As₂B₃N (space group No. 156)
functional: DFT (PBEsol)
formation energy: 0.1 eV atom⁻¹

Sc2In3YSb6 (space group P3m1)
functional: DFT (LDA)
density of states within about 0.4 eV of the Fermi energy: 0.477 states/eV per atom

PtRhScSn (space group No. 119)
functional: BEEF-vdW
remark: doubtful: the average over energy may be far from the value at the Fermi level itself, and can even change the other way
density of states within about 0.2 eV of the Fermi energy: 0.533 states/eV per atom

Ba₂O₅Sc₂ (space group No. 123)
functional: MS2
harmonic average of the effective mass of holes over crystal directions: 1.146 m_0